First-principles data

Crystal; Space group; System; Method; Closest Al···Al contact [angstrom]; Smallest separation between any aluminum atom and its nearest nickel neighbour [angstrom]; Closest Ni···Ni contact [angstrom]
NiAl (nickel monoaluminide); Pm3̄m, cubic; anti-site disordering, long-range order parameter S = 0.91, with 1 fully ordered and 0 fully disordered; PBEsol; 2.54; 2.34; 2.45